First-principles data

HSEsol run on Sn2S3Se [Pm] finished: theoretical minimum direct band gap = 1.764 eV